Computed values

At the hybrid DFT (HSE06) level, Cd3 Gd1(0001) surface in P63/mmc (7.4-Å-thick slab) shows a magnetic moment per atom of 1.84 μB/atom.
According to MACE-MPA-0 (machine-learned potential), Hg-site Pb in β-mercuric sulfide in F-43m (site fraction 1/16) has an energy of substitution of -0.22 eV.
At the WC level, Se1 Te1 Tl1 Y1 in P-6m2 shows a harmonic average of the effective mass of holes over crystal directions of 0.240 m_e.
At the DFT (LDA) level, Y2Ir4RhB4 in Fmmm shows a density of states N(E) averaged over approximately EF ± 0.4 eV of 0.282 states/eV per atom.
At the HISS+SOC level, Al2 Ta3(100) surface in P4/mbm (10.4-Å-thick slab) shows a calculated band gap of 0.00 eV.
At the PBEsol+DMFT level, a (100) thin film of Mg2 Ru2 Sn1 (~10 Å thick, indexed on the ordered crystal's axes, outermost Mg replaced by Cd) shows a calculated band gap of 0.00 eV.
According to DFT (PBEsol), Ru6 Ta1 Ti1 in Pmm2 has a formation energy of -0.16 eV/atom.
According to DFT (r2SCAN), a (001) thin film of Ni1 Ru1 Si1 (~10 Å thick, indexed on the ordered crystal's axes, outermost Ni replaced by Co) has a magnetic moment per atom of 0.31 μB/atom.
At the DFT (r2SCAN) level, Ba2 Ir1 O3(010) surface in Immm (8.0-Å-thick slab) shows a vacuum work function of 2.26 eV.
At the hybrid DFT (HSE06) level, the (010) surface of Rb2Cd2OSe2 in C2/m (10.6 Å film) shows a surface energy γ of 0.39 J/m².
At the HSEsol level, Cr-site Pd in Cr1 Ir3 in Pm-3m (site fraction 1/8) shows a density of states N(E) averaged over approximately EF ± 0.4 eV of 0.580 states/eV per atom, a spin polarization near the Fermi level of 21.63 %, a total spin moment per cell of 7.98 μ_B and a highest spin moment of any atom of 2.875 μ_B.
According to optPBE-vdW, Ag2HgSiS4 in Pmn21 (remark: doubtful: it includes the strain energy of another functional's geometry) has a formation energy of -0.39 eV/atom.
At the DFT (PBEsol) level, B2 Ba2 Co1 O6 in C2/m (remark: not the ground state) shows a magnetic moment per atom of 0.27 μB/atom.
At the DFT (LDA) level, Al2 Cl8 Ti1 in C2/c shows a calculated largest Eg near the Fermi energy of 3.400 eV and a calculated energy gap between occupied and unoccupied states of 0.000 eV.
At the r2SCAN+rVV10 level, Ge substituting for Ni in 2H-BaNiO3 in P63/mmc (1 in 6) shows an energy of substitution of -2.29 eV.
According to PET-OMat-S (machine-learned potential), C2 Ge5 P1 Si6 Sn2 in Cm (pair in the far arrangement) has a pair binding energy (negative = bound) of 0.287 eV.
According to DFT (PBEsol), PdAu2Zn2 in R-3m has a density of states N(E) averaged over approximately EF ± 0.4 eV of 0.240 states/eV per atom.
According to hybrid DFT (HSE06), neutral interstitial K in Al1 Hg2 K1 S4 in I222 (periodic cell with 32 atoms) has a calculated largest Eg near the Fermi energy of 1.867 eV and a calculated energy gap between occupied and unoccupied states of 0.000 eV.
At the rVV10 level, vanadia in P21/c (remark: doubtful) shows a harmonic average of the effective mass of holes over crystal directions of 4.886 m_e.
At the DFT (LDA) level, CuAl2-type Ta2Ni in I4/mcm shows a density of states N(E) averaged over approximately EF ± 0.4 eV of 0.908 states/eV per atom.
At the MACE-MPA-0 (machine-learned potential) level, Ga1 Pd1 Y2(110) surface in Fm-3m (12.4-Å-thick slab) shows a surface energy γ of 0.91 J/m².
At the DFT (LDA) level, Ag2 Cd1 Se2 Si1 Te2(110) surface in Fmm2 (9.1-Å-thick slab) shows a calculated band gap of 0.92 eV.
At the TM level, Ti6In2Se in Fm-3m shows a formation energy of -0.36 eV/atom.
According to hybrid DFT (HSE06), O-site Cl (site 1 of 4) in La1 Lu1 Nb2 O8 in P2 (site fraction 1/16) (remark: doubtful: the cells may differ in a second way, such as a distortion that only some of them made, so their differences needn't come from the stated change) has an average distance from the dopant atom to the nearest neighboring atom of 2.448 angstrom and a relative change in mean atomic volume of 11.01 %.
According to PET-OMat-S (machine-learned potential), a neutral Cu-on-Cr antisite in CuZnCr4S8 in I-4m2 (28-atom cell, from the pure elements) has an E_form of 2.24 eV.
According to DFT (PBEsol), Ge2 Nb2 Ta1(101) surface in P4/mbm (9.4-Å-thick slab) has a vacuum work function of 4.03 eV.
According to hybrid DFT (HSE06), a neutral Ti-on-Cu antisite defect (next to 4 Co, 4 Cu and 6 Ti) in Co1 Cu3 Ti4 in I4mm (supercell size: 32 atoms, reference: pure elements) (remark: doubtful: it includes the strain energy of another functional's geometry) has an E_form of 1.19 eV.
According to DFT (PBEsol), Ni3 Rh1(100) surface in I4/mmm (5.3-Å-thick slab) has a calculated band gap of 0.00 eV.
According to DFT (r2SCAN), In-site P in Bi2Te3-type diindium tritelluride (site fraction 1/14) (remark: doubtful: it includes the strain energy of another functional's geometry) has an energy of substitution of 0.71 eV.
According to hybrid DFT (HSE06), Cd-site Ag (next to 3 S and 1 Te) in Cd2 S3 Te3 Zn4 in P3m1 (site fraction 1/8) has a calculated energy gap between occupied and unoccupied states of 0.000 eV.
At the SCAN level, C1 Fe2 Si2 Y2 in C2/m (remark: doubtful: it includes the strain energy of another functional's geometry) shows a formation energy of -0.65 eV/atom.
According to DFT (LDA), Si-site Bi (site 2 of 2) in Ca1 Si3 in I4/mmm (site fraction 1/48) has a density of states N(E) averaged over approximately EF ± 0.4 eV of 0.333 states/eV per atom.